Simulation summary

We ran r2SCAN+rVV10 on triclinic Mg$_{5}$InAl$_{9}$Te$_{20}$ [No. 1] and found that its shear modulus is 17 GPa and its Young's modulus is 44 GPa.